Within PBEsol+DMFT, a neutral Al vacancy defect (11-fold site) in orthorhombic Al₈Co₂Fe (Immm, no. 71) (supercell of 33 atoms) (remark: not the ground state) is found to have a largest paramagnetic-state d-shell local moment at long times of 1.165 Bohr magnetons and a maximum short-time (τ = 0) d-shell moment of 1.928 Bohr magnetons.
Within PBEsol+DMFT, MnIr3 (P63/mmc) (remark: not the ground state) is found to have a largest paramagnetic-state d-shell local moment at long times of 1.665 Bohr magnetons, a maximum short-time (τ = 0) d-shell moment of 2.627 Bohr magnetons and an effective mass enhancement of 2.107.